Relaxed structures from a DFT study of interstitial H near the interface of SiO2 on relaxed Si0.75Ge0.25(001)

They can include metastable forms and reference structures, such as a clean host or a free molecule. Learned potentials proposed many of the starting structures, and made any amorphous part.

A periodic cell (Ge48H9O144Si224, net moment 1 μB), relaxed in HSE06:
425
Lattice="10.9898 10.9898 0 -10.9898 10.9898 0 0.0872 0.6446 30.3031" pbc="T T T"
H -8.304 8.342 0.04
H 2.689 8.336 0.041
O -0.501 5.385 0.131
O -0.515 16.396 0.137
O -0.096 0.334 0.342
O -0.098 11.324 0.346
O -5.69 9.097 0.416
O 5.303 9.098 0.427
O -7.477 10.908 0.42
O 3.514 10.908 0.432
Ge 1.672 7.309 0.528
Ge -4.398 12.183 0.548
Ge 1.671 18.303 0.527
Ge 6.594 12.188 0.56
Si 4.671 4.705 0.717
Si -4.423 6.243 0.741
Si 4.669 15.695 0.713
Si -4.421 17.231 0.745
Si 0.953 1.493 0.818
Si -1.14 10.162 0.841
Si 9.85 10.161 0.831
Si 0.956 12.482 0.815
Si -1.511 4.382 0.905
Si -1.511 15.377 0.91
Si -5.224 8.218 1.726
Si 5.768 8.216 1.733
Si -8.267 11.363 1.816
Si 2.721 11.365 1.825
Si 2.844 5.7 1.881
Si -5.423 13.884 1.942
Si 5.565 13.889 1.946
Si 2.844 16.692 1.876
Si 0.092 8.472 1.961
Si 0.089 19.462 1.958
Si -0.149 2.977 2.148
Si -2.805 11.199 2.067
Si 8.189 11.195 2.069
Si -0.145 13.97 2.143
Si -2.811 5.639 2.295
Si -2.813 16.628 2.301
Si -6.808 7.11 3.217
Si 4.182 7.106 3.223
Si -9.466 9.809 3.249
Si 1.436 4.328 3.266
Si -1.332 7.134 3.342
Si -4.059 9.658 3.277
Si 6.933 9.657 3.282
Si 1.524 9.809 3.254
Si -6.869 12.594 3.271
Si 4.12 12.597 3.276
Si 1.437 15.32 3.263
Si -1.332 18.124 3.342
Si -1.467 1.575 3.461
Si -1.467 12.569 3.455
Si -4.099 15.126 3.484
Si 6.893 15.131 3.483
Ge -5.502 11.099 4.602
Ge 5.488 11.1 4.603
Ge 0.05 0.147 4.656
Si 2.782 2.964 4.667
Ge 5.472 5.649 4.678
Ge -5.518 5.655 4.674
Ge 0.036 5.683 4.673
Si -8.145 8.45 4.651
Si -2.675 8.447 4.736
Si 2.845 8.45 4.656
Si 8.317 8.444 4.74
Ge 0.047 11.14 4.654
Si 2.78 13.958 4.667
Ge 0.037 16.672 4.672
Si -2.728 2.902 4.884
Si -2.726 13.891 4.884
Ge 1.42 1.577 6.072
Si -1.326 4.311 6.125
Si 4.109 4.296 6.1
Ge -4.07 7.038 6.081
Ge 6.921 7.034 6.083
Ge 1.442 7.087 6.068
Si -6.844 9.783 6.077
Si -1.324 9.794 6.104
Si 4.147 9.785 6.079
Si 9.67 9.79 6.106
Ge -4.131 12.466 6.131
Ge 6.857 12.468 6.133
Ge 1.417 12.569 6.071
Si -1.325 15.3 6.126
Si 4.105 15.293 6.095
Ge 1.444 18.076 6.064
Si -5.471 8.437 7.445
Si 5.52 8.436 7.443
Si 2.795 11.159 7.449
Si 0.034 2.94 7.47
Si -2.699 5.662 7.479
Si 2.776 5.67 7.468
Si 0.031 8.437 7.47
Si -2.689 11.132 7.487
Si 8.303 11.131 7.484
Si -8.191 11.156 7.451
Si -5.503 13.912 7.461
Si 0.033 13.93 7.473
Si 5.479 13.92 7.454
Si -2.696 16.649 7.482
Si 2.775 16.662 7.469
Si 0.037 19.421 7.471
Si -1.344 1.564 8.808
Si 1.418 4.287 8.813
Si -6.849 7.07 8.793
Si -1.36 7.069 8.816
Si 4.142 7.069 8.791
Si -9.553 9.78 8.813
Si -4.075 9.768 8.81
Si 1.431 9.785 8.813
Si 6.918 9.766 8.806
Si -6.863 12.554 8.819
Si -1.346 12.555 8.812
Si 4.121 12.564 8.812
Si -4.072 15.249 8.803
Si 1.416 15.278 8.817
Si 6.909 15.255 8.795
Si -1.353 18.054 8.816
Ge 0 5.644 10.178
Si -2.726 8.43 10.181
Si 2.801 8.427 10.181
Ge -5.458 11.166 10.187
Ge 0.036 11.163 10.196
Ge 5.532 11.177 10.167
Si -8.198 13.935 10.182
Si -2.69 13.914 10.186
Si 2.788 13.938 10.188
Si 8.29 13.916 10.168
Ge -5.482 16.645 10.156
Ge -0.001 16.629 10.189
Ge 5.505 16.648 10.16
Si -2.718 19.417 10.177
Si 2.805 19.415 10.191
Ge 0.04 22.148 10.189
Si -1.373 9.776 11.55
Si 4.157 9.8 11.546
Si -1.368 20.765 11.545
Si -1.379 4.268 11.575
Ge 1.424 7.024 11.574
Ge -4.098 7.055 11.587
Si -6.83 9.784 11.576
Ge -9.552 12.581 11.607
Ge -4.053 12.572 11.62
Ge 1.432 12.588 11.619
Ge 6.936 12.572 11.607
Si -6.853 15.284 11.568
Si -1.368 15.253 11.604
Si 4.138 15.283 11.573
Ge -4.089 18.04 11.577
Ge 1.426 18.011 11.579
Si -2.73 5.638 12.938
Si -0.028 8.393 12.883
Si 5.492 8.443 12.927
Si -8.136 11.179 12.948
Si 2.85 11.174 12.938
Si -0.025 19.383 12.883
Si 0.009 2.964 12.966
Si 2.78 5.611 12.975
Si -5.504 8.42 12.977
Si -2.669 11.143 12.97
Si 8.323 11.147 12.957
Si -5.453 14.003 12.959
Si 0.023 13.953 13.015
Si 5.539 13.996 12.956
Si -2.74 16.621 12.953
Si 2.777 16.595 12.984
Si 1.372 9.778 14.127
Si 1.377 20.766 14.131
Si -1.347 6.972 14.264
Si 4.079 7.09 14.255
Si -4.026 9.726 14.284
Si 6.959 9.729 14.257
Si -6.738 12.593 14.3
Si -1.352 12.572 14.337
Si 4.243 12.583 14.287
Si 9.646 12.58 14.31
Si -1.347 17.96 14.26
Si 4.062 18.043 14.311
Si 1.413 4.251 14.378
Si 1.438 15.251 14.424
Si -4.147 15.378 14.394
Si 6.864 15.379 14.369
Si 2.637 8.416 15.546
Si -2.651 8.356 15.639
Ge 0.077 11.127 15.622
Ge 5.667 11.156 15.63
Si 8.283 13.988 15.639
Si -2.666 19.347 15.616
Si 2.627 19.414 15.575
Ge 0.07 22.123 15.608
Ge -5.319 11.164 15.651
Si -8.206 13.813 15.715
Si 2.834 13.82 15.745
Si -2.73 13.98 15.662
Ge 0.055 5.697 15.776
Ge 5.417 5.864 15.781
Ge 0.04 16.7 15.788
Ge 5.441 16.798 15.796
Ge 3.739 10.146 16.693
Ge -7.253 10.161 16.704
Si 3.514 4.789 16.787
Si -0.856 9.311 16.83
Si -8.989 11.826 16.81
Si 2.012 11.818 16.823
Si -0.889 20.321 16.811
Si 0.874 7.661 16.934
Si 0.843 18.674 16.947
Si -3.86 12.491 17.037
Si 7.089 12.542 16.994
Si -4.092 7.218 17.123
Si 6.889 7.241 17.122
Si 4.184 15.228 17.113
Ge -1.227 4.123 17.173
Ge -1.243 15.113 17.172
H -0.21 3.068 17.631
H -0.225 14.062 17.632
O -2.595 11.856 17.894
O 8.292 11.915 17.944
H -5.567 14.917 17.855
O -3.459 6.067 18.076
H 3.941 9.751 18.148
O -3.46 17.091 18.079
O -4.637 8.363 18.178
O 6.348 8.397 18.162
H -7.052 9.812 18.174
O 3.233 16.01 18.241
Si 5.466 13.608 18.264
O 3.235 4.927 18.407
O -1.209 9.708 18.399
Si -5.339 13.573 18.449
O -1.271 20.742 18.363
O -9.148 11.741 18.469
O 1.821 11.69 18.483
O 1.101 7.552 18.584
O -6.779 12.828 18.565
O 1.059 18.567 18.595
O 4.3 12.524 18.663
Si -2.252 5.404 18.917
Si -2.277 16.381 18.914
Si -2.101 10.873 19.076
Si 8.838 10.904 19.076
O -1.272 6.609 19.42
Si 2.873 12.492 19.418
Si -8.132 12.572 19.413
O 0.847 16.117 19.413
O 0.805 5.141 19.493
O 2.186 13.932 19.493
Si 2.329 15.508 19.49
O -1.274 17.547 19.455
Si 2.261 4.491 19.626
O 2.031 2.924 19.678
Si 0.319 6.669 19.692
Si -4.477 8.995 19.658
Si 6.49 8.998 19.657
O -3.45 10.235 19.702
O 7.527 10.227 19.744
O 6.154 14.043 19.666
Si 0.323 17.622 19.682
O -4.737 13.764 19.941
O -2.902 4.708 20.236
O -5.928 9.515 20.179
O 5.034 9.504 20.177
O -1.217 11.665 20.195
O 9.758 11.681 20.175
O -2.941 15.654 20.205
O -3.959 7.896 20.744
O 6.986 7.863 20.719
Si 6.653 15.131 20.731
O -7.693 11.961 20.831
Si -4.293 15.031 20.836
O -5.491 16.116 20.848
O 5.528 16.287 20.794
O 3.165 11.973 20.905
O 2.949 15.905 20.917
O 2.9 4.915 21.034
O 3.926 7.273 20.977
O 3.857 18.315 20.96
O 0.651 7.141 21.198
O 0.67 18.07 21.189
Si -6.717 8.814 21.416
Si 4.274 8.786 21.423
Si 4.157 16.806 21.449
Si 4.175 5.764 21.501
Si 10.376 11.346 21.639
Si -0.677 11.314 21.687
O -10 11.455 21.818
O -8.012 9.636 21.882
O 2.961 9.589 21.881
O -1.142 9.794 21.918
O 0.919 11.35 21.943
O -1.007 20.801 21.906
Si -8.424 11.196 22.048
Si 2.508 11.133 22.106
O 6.811 14.395 22.147
Si -4.207 7.895 22.347
Si 6.789 7.91 22.33
O -4.015 14.447 22.299
O -5.625 8.648 22.619
O 5.374 8.663 22.624
Si 0.569 6.851 22.783
O -1.365 12.261 22.788
O 9.702 12.268 22.765
Si 0.562 17.814 22.775
O -4.202 6.393 22.915
O -4.176 17.412 22.934
O -0.028 5.396 23.142
O 4.205 5.716 23.114
O 7.953 8.706 23.057
O -0.017 16.357 23.149
O 4.165 16.706 23.061
O -3.066 8.637 23.163
Si -1.491 20.032 23.225
Si -1.527 9.025 23.27
O -0.492 18.816 23.438
O 1.997 7.024 23.5
O -0.462 7.861 23.474
O -7.897 11.67 23.499
O 1.977 18.017 23.509
O 3.064 11.591 23.552
Si 6.48 13.999 23.672
O 5.077 13.231 23.794
O -5.881 13.285 23.828
Si -4.464 14.035 23.789
O -1.298 3.448 24.121
Si 9.185 12.937 24.133
O -1.287 14.431 24.145
Si -1.8 12.933 24.186
O 7.578 12.936 24.175
Si 3.205 17.277 24.235
Si 3.218 6.301 24.259
O -3.404 12.955 24.339
Si -0.944 4.965 24.403
Si -3.881 5.872 24.417
Si -0.933 15.95 24.417
Si -3.861 16.899 24.443
O -2.284 5.843 24.56
O -1.475 9.917 24.577
Si -6.993 12.422 24.614
Si 3.984 12.386 24.622
O -4.475 15.414 24.648
O 6.511 15.363 24.557
O -2.264 16.842 24.572
O -1.457 20.89 24.555
O 2.758 16.036 25.145
O 2.756 5.07 25.174
O 3.961 7.391 25.181
O 3.952 18.361 25.163
O -7.937 13.469 25.39
O 3.053 13.452 25.388
O -4.49 6.913 25.499
O -1.203 12.241 25.517
O 9.716 12.242 25.491
O -4.461 17.964 25.506
O -6.337 11.438 25.733
O -0.152 5.104 25.794
Si -0.899 10.691 25.827
Si 10.07 10.703 25.805
O 4.659 11.435 25.756
O -0.139 16.096 25.805
O 0.699 10.485 25.98
O 0.683 21.528 25.958
Si 3.15 3.878 26.174
Si -5.821 7.518 26.216
Si 5.184 7.536 26.231
Si 3.151 14.856 26.161
O -5.726 9.068 26.673
O 5.277 9.077 26.709
O 4.593 15.096 26.845
O -6.396 15.09 26.857
Si -6.484 10.459 27.03
O 9.378 10.122 27.149
Si 4.514 10.465 27.057
O -1.604 10.122 27.169
O -8.065 10.201 27.26
O 2.937 10.197 27.297
O 2.152 3.854 27.413
Si -0.429 5.056 27.375
Si -9.538 10.807 27.36
Si 1.458 10.789 27.38
O 2.152 14.832 27.4
Si -0.422 16.042 27.384
O 4.932 6.619 27.538
O 4.912 17.614 27.539
O 1.363 12.366 27.649
O -1.925 5.572 27.723
O -9.616 12.378 27.657
O -1.92 16.559 27.728
O -0.28 3.536 27.955
O -0.277 14.521 27.961
Si -5.848 16.074 28.014
Si 5.133 16.076 28.008
O 0.644 6.066 28.062
O 0.65 17.049 28.077
Si 1.181 2.875 28.218
Si 1.183 13.854 28.212
O -4.297 15.66 28.166
O 6.686 15.668 28.159
O -5.948 11.081 28.444
Si -0.935 9.601 28.545
O 5.053 11.098 28.464
Si -0.937 20.594 28.525
O 0.631 21.036 28.524
O 0.634 10.04 28.55
O -0.896 19.007 28.74
O -0.899 8.013 28.757
Si -3.048 5.39 28.865
Si -3.043 16.376 28.871
Si 0.247 6.999 29.327
Si 0.244 17.996 29.327
O 4.411 15.916 29.448
O -3.597 6.778 29.541
O -6.576 15.922 29.451
O -3.594 17.764 29.545
H -3.598 13.362 29.618
H 7.388 13.362 29.625
O 1.565 2.901 29.777
O -1.749 10.259 29.765
O 9.245 10.262 29.751
O 1.575 13.877 29.769
O -2.438 4.443 30.047
Si -5.928 11.198 30.087
Si 5.066 11.204 30.105
O -2.433 15.43 30.052

A periodic cell (Ge48H9O144Si224, charge -1), relaxed in HSE06:
425
Lattice="10.9898 10.9898 0 -10.9898 10.9898 0 0.0872 0.6446 30.3031" pbc="T T T"
H -8.268 8.337 0.053
H 2.719 8.337 0.053
O -0.382 5.273 0.152
O -0.382 16.266 0.153
O -0.076 0.365 0.327
O -0.085 11.349 0.328
O -5.694 9.114 0.439
O 5.296 9.113 0.438
O -7.471 10.935 0.41
O 3.518 10.934 0.405
Ge 1.71 7.313 0.562
Ge -4.387 12.195 0.554
Ge 6.603 12.194 0.553
Ge 1.713 18.304 0.562
Si 4.684 4.713 0.73
Si 4.683 15.701 0.726
Si 0.957 1.529 0.833
Si -4.422 6.26 0.753
Si -1.134 10.185 0.804
Si 9.863 10.19 0.8
Si 0.953 12.512 0.827
Si -4.421 17.252 0.756
Si -1.493 4.369 0.912
Si -1.493 15.36 0.911
Si -5.224 8.23 1.743
Si 5.765 8.231 1.744
Si -8.257 11.388 1.811
Si 2.731 11.384 1.806
Si 2.864 5.697 1.907
Si 0.097 8.492 1.943
Si 5.583 13.895 1.948
Si 2.864 16.686 1.906
Si 0.099 19.485 1.942
Si -5.405 13.896 1.95
Si -2.792 11.199 2.065
Si 8.2 11.199 2.062
Si -0.16 2.97 2.189
Si -0.16 13.957 2.183
Si -2.786 5.659 2.281
Si -2.785 16.648 2.283
Si -6.794 7.112 3.239
Si 4.195 7.112 3.24
Si -9.456 9.827 3.242
Si 1.533 9.824 3.241
Si 1.439 4.331 3.28
Si -1.315 7.151 3.338
Si -4.048 9.665 3.284
Si 6.944 9.666 3.282
Si -6.856 12.606 3.275
Si 4.131 12.603 3.27
Si 1.438 15.319 3.276
Si -1.315 18.142 3.337
Si -1.468 1.562 3.484
Si -4.07 4.154 3.474
Si -1.468 12.552 3.483
Si -4.07 15.144 3.477
Ge -5.49 11.11 4.606
Ge 5.497 11.11 4.603
Ge 0.063 0.148 4.668
Si 2.793 2.971 4.674
Ge -5.492 5.657 4.681
Ge 0.046 5.698 4.678
Ge 5.496 5.657 4.682
Si -8.14 8.463 4.652
Si -2.66 8.453 4.741
Si 2.848 8.462 4.653
Si 8.328 8.453 4.74
Ge 0.062 11.136 4.667
Si 2.791 13.957 4.671
Ge 0.046 16.686 4.675
Si -2.721 2.91 4.89
Si -2.72 13.899 4.891
Ge 1.432 1.583 6.08
Si -1.314 4.32 6.128
Si 4.125 4.304 6.101
Ge -4.052 7.044 6.089
Ge 1.453 7.098 6.073
Si -6.834 9.792 6.079
Si -1.31 9.794 6.116
Si 4.155 9.791 6.078
Si 9.68 9.794 6.113
Ge -4.126 12.478 6.141
Ge 6.861 12.478 6.136
Ge 1.43 12.571 6.079
Si -1.315 15.309 6.128
Si 4.125 15.291 6.094
Ge -4.053 18.032 6.089
Ge 1.454 18.087 6.07
Si -5.459 8.445 7.445
Si 5.528 8.442 7.444
Si 0.046 2.95 7.473
Si -2.682 5.668 7.489
Si 2.791 5.679 7.468
Si 0.044 8.44 7.484
Si -2.677 11.14 7.488
Si 8.31 11.142 7.482
Si -8.179 11.163 7.458
Si 2.808 11.16 7.457
Si -5.497 13.921 7.472
Si 0.044 13.937 7.473
Si 5.492 13.922 7.468
Si -2.685 16.654 7.489
Si 2.793 16.665 7.46
Si 0.044 19.428 7.48
Si -1.337 1.573 8.806
Si 1.434 4.294 8.816
Si -6.836 7.071 8.788
Si -1.344 7.071 8.829
Si 4.155 7.073 8.797
Si -9.545 9.789 8.819
Si -4.064 9.778 8.81
Si 1.445 9.788 8.825
Si 6.927 9.775 8.803
Si -6.854 12.561 8.829
Si -1.336 12.563 8.816
Si 4.135 12.56 8.823
Si -4.064 15.259 8.811
Si 1.435 15.283 8.808
Si 6.927 15.261 8.806
Si -1.345 18.059 8.824
Si -2.678 2.934 10.181
Ge 0.022 5.647 10.189
Si -8.174 8.423 10.182
Si -2.714 8.44 10.182
Si 2.814 8.425 10.195
Ge -5.445 11.174 10.193
Ge 0.047 11.171 10.2
Ge 5.543 11.169 10.183
Si -8.189 13.943 10.191
Si -2.683 13.92 10.19
Si 2.8 13.941 10.184
Ge 0.022 16.632 10.179
Ge -5.474 16.652 10.169
Ge 5.521 16.658 10.163
Si -2.718 19.426 10.176
Ge 0.045 22.163 10.19
Si -1.362 20.771 11.539
Si -1.346 4.269 11.594
Ge 1.442 7.022 11.595
Ge -4.086 7.071 11.592
Si -6.824 9.78 11.562
Si -1.367 9.788 11.554
Si 4.175 9.782 11.571
Ge -9.546 12.587 11.612
Ge -4.053 12.587 11.631
Ge 1.448 12.595 11.619
Ge 6.95 12.575 11.61
Si -6.839 15.282 11.583
Si -1.346 15.265 11.588
Si 4.149 15.288 11.565
Ge 1.435 18.018 11.578
Ge -4.077 18.05 11.586
Si -2.707 5.652 12.932
Si -0.021 8.401 12.883
Si -8.127 11.172 12.925
Si 2.863 11.174 12.938
Si 5.548 14.003 12.948
Si -2.715 16.626 12.932
Si -0.023 19.388 12.879
Si 0.043 2.973 13.004
Si 2.791 5.6 12.999
Si -5.493 8.438 12.979
Si 5.496 8.417 12.974
Si 8.334 11.148 12.959
Si -2.662 11.155 12.974
Si -5.45 14.008 12.988
Si 0.034 13.962 13.004
Si 2.791 16.599 12.976
Si 1.381 9.783 14.128
Si 1.382 20.771 14.112
Si -1.338 6.988 14.273
Si 4.087 7.046 14.32
Si 6.975 9.731 14.269
Si -4.035 9.759 14.297
Si -6.764 12.584 14.293
Si -1.342 12.594 14.331
Si 4.256 12.587 14.283
Si 9.66 12.577 14.315
Si 6.879 15.392 14.347
Si -1.342 17.972 14.256
Si 4.072 18.05 14.301
Si 1.446 4.252 14.439
Si 1.441 15.265 14.413
Si -4.118 15.404 14.378
Si -2.653 8.383 15.633
Si 2.636 8.421 15.555
Ge 0.083 11.144 15.611
Ge 5.684 11.167 15.636
Si -2.715 14.013 15.634
Si 8.289 14.001 15.617
Si -2.652 19.356 15.632
Si 2.634 19.423 15.555
Ge 0.086 22.119 15.607
Ge -5.322 11.219 15.654
Si 2.832 13.822 15.723
Ge 0.058 5.724 15.793
Ge 5.477 5.818 15.805
Si -8.16 13.797 15.751
Ge 0.054 16.721 15.785
Ge 5.47 16.812 15.776
H -5.555 14.074 16.04
Ge -7.24 10.157 16.689
Ge 3.75 10.151 16.684
Si -0.87 9.348 16.828
Si -8.984 11.81 16.826
Si 2.019 11.819 16.815
Si -0.877 20.332 16.812
Si 0.86 18.692 16.946
Si 0.865 7.7 16.955
Si -3.918 12.634 17.032
Si 7.109 12.569 16.992
Si -6.659 15.103 17.022
Si -4.088 7.25 17.129
Si 6.889 7.258 17.131
Ge -1.224 15.121 17.146
Si 4.204 15.228 17.056
Ge -1.231 4.128 17.157
H -0.226 3.061 17.605
H -0.204 14.074 17.611
O -2.641 11.959 17.893
O 8.337 11.969 17.93
O 3.287 5.062 18.05
O -3.437 6.118 18.091
H -7.068 9.721 18.135
H 3.946 9.754 18.138
O -3.434 17.122 18.088
O -4.664 8.384 18.179
O 6.341 8.4 18.194
Si 5.458 13.615 18.243
O 3.281 16.055 18.177
O -1.257 9.781 18.376
Si -5.533 13.601 18.358
O -1.27 20.767 18.362
O -9.169 11.67 18.491
O 1.839 11.684 18.48
O 1.088 7.602 18.605
O 4.336 12.486 18.65
O 1.068 18.574 18.6
O -6.65 12.42 18.666
Si -2.252 5.394 18.911
Si -2.263 16.373 18.898
Si -2.155 10.95 19.043
Si 8.843 10.937 19.061
O 0.898 5.102 19.243
O 2.27 2.97 19.338
Si 2.414 4.548 19.293
O 0.875 16.092 19.301
O -1.224 6.537 19.45
Si -8.094 12.497 19.382
Si 2.901 12.497 19.392
O 2.252 13.953 19.391
Si 2.369 15.527 19.406
O -1.25 17.519 19.472
Si 0.381 6.575 19.637
Si -4.52 9.061 19.642
Si 6.475 9.061 19.662
O -3.497 10.298 19.672
O 7.5 10.3 19.698
O 6.047 14.135 19.66
Si 0.351 17.579 19.653
O -4.977 13.993 19.845
O -2.932 4.707 20.221
O -5.972 9.583 20.165
O 5.023 9.595 20.177
O -1.275 11.696 20.203
O 9.737 11.688 20.202
O -2.944 15.637 20.177
O 3 4.946 20.744
Si 6.608 15.188 20.723
O -3.997 7.989 20.756
O 6.99 7.996 20.785
Si -4.369 15.145 20.766
O 2.971 15.924 20.84
O 3.842 7.388 20.896
O 3.148 12.046 20.911
O -7.875 12.073 20.918
O -5.421 16.368 20.86
O 5.537 16.388 20.854
O 3.807 18.38 20.895
O 0.768 6.876 21.174
O 0.754 17.901 21.181
Si 4.128 5.873 21.374
Si -6.779 8.874 21.381
Si 4.213 8.874 21.388
Si 4.113 16.884 21.411
Si -0.717 11.324 21.677
Si 10.278 11.311 21.683
O -8.094 9.674 21.841
O 2.884 9.662 21.837
O -1.018 9.756 21.878
O 0.871 11.492 21.935
O -1.042 20.736 21.87
O -10.122 11.465 21.973
Si -8.533 11.217 22.1
Si 2.451 11.208 22.093
O 6.764 14.42 22.126
O -4.135 14.484 22.215
Si -4.246 8.037 22.357
Si 6.732 8.045 22.386
O -5.708 8.705 22.607
O 5.274 8.727 22.625
Si 0.449 6.638 22.731
Si 0.441 17.643 22.737
O -1.511 12.162 22.804
O 9.478 12.16 22.796
O -4.141 6.547 22.945
O 4.014 5.796 22.984
O 4.034 16.833 23.019
O -4.167 17.547 22.979
O -0.061 5.158 23.145
O -0.844 7.507 23.102
O -3.143 8.916 23.118
O -0.054 16.156 23.141
O -0.859 18.497 23.117
Si -1.538 8.935 23.15
O 7.838 8.92 23.151
Si -1.546 19.929 23.159
O 1.761 6.983 23.623
O -7.97 11.615 23.562
O 2.994 11.607 23.561
Si 6.365 14.07 23.644
O 1.754 17.989 23.627
O 5.017 13.209 23.745
Si -4.595 14.089 23.7
O -5.948 13.228 23.761
Si 3.108 6.306 24.221
Si -1.894 12.839 24.217
Si 9.08 12.837 24.202
Si 3.095 17.319 24.244
O -3.462 13.14 24.319
O 7.511 13.137 24.258
O -1.086 3.198 24.378
Si -0.955 4.785 24.444
Si -3.948 5.875 24.4
O -1.067 14.191 24.376
Si -0.948 15.779 24.441
Si -3.942 16.872 24.428
O -2.388 5.521 24.547
O -4.757 15.476 24.531
O 6.229 15.464 24.463
O -2.381 16.512 24.542
O -1.091 20.553 24.541
O -1.119 9.544 24.55
Si -7.027 12.391 24.619
Si 3.942 12.384 24.616
O 2.782 5.037 25.149
O 3.922 7.377 25.12
O 2.77 16.035 25.15
O 3.89 18.39 25.156
O -7.941 13.444 25.424
O 3.041 13.452 25.414
O -4.509 6.93 25.502
O -1.554 11.915 25.488
O 9.391 11.915 25.482
O -4.48 17.935 25.537
O -6.329 11.431 25.736
O 4.637 11.426 25.737
O -0.175 5.181 25.795
Si -0.913 10.485 25.8
O -0.171 16.181 25.793
Si -0.918 21.492 25.797
O 0.682 10.61 26.013
O 0.673 21.653 26.012
Si 3.155 3.867 26.178
Si -5.865 7.52 26.201
Si 5.127 7.515 26.198
Si 3.15 14.861 26.174
O -5.764 9.062 26.683
O 5.209 9.057 26.681
O -6.4 15.055 26.889
O 4.59 15.069 26.874
Si -6.493 10.468 27.041
Si 4.489 10.465 27.046
O -1.589 9.842 27.124
O -1.583 20.831 27.117
O -8.075 10.255 27.294
O 2.911 10.254 27.322
O 2.141 3.876 27.408
Si -0.429 5.114 27.377
Si 1.429 10.841 27.423
Si -9.552 10.853 27.418
O 2.144 14.859 27.41
Si -0.429 16.111 27.375
O 4.85 6.605 27.507
O 4.868 17.601 27.514
O -1.922 5.633 27.736
O -1.921 16.632 27.734
O -9.628 12.406 27.786
O 1.334 12.402 27.756
O -0.286 3.592 27.958
O -0.289 14.588 27.951
Si -5.863 16.079 28.013
Si 5.129 16.079 28.01
O 0.655 6.123 28.051
O -4.298 15.711 28.147
O 6.693 15.701 28.147
O 0.657 17.115 28.052
Si 1.162 13.915 28.245
Si 1.171 2.933 28.256
O 5.069 11.08 28.448
O 0.618 10.009 28.545
O -5.928 11.08 28.451
O 0.628 20.995 28.531
Si -0.94 9.531 28.567
Si -0.931 20.524 28.56
Si -3.051 5.428 28.867
Si -3.05 16.426 28.866
O -0.905 7.98 28.955
O -0.9 18.974 28.954
Si 0.298 6.97 29.388
Si 0.3 17.962 29.388
O -3.617 6.806 29.543
O -6.563 15.932 29.464
O 4.425 15.93 29.459
O -3.616 17.803 29.545
H -3.587 13.379 29.626
H 7.402 13.377 29.623
O -1.754 10.313 29.716
O 9.248 10.322 29.708
O 1.543 3.005 29.818
O 1.538 13.976 29.806
O -2.436 4.478 30.044
O -2.435 15.473 30.04
Si -5.92 11.211 30.092
Si 5.071 11.21 30.09
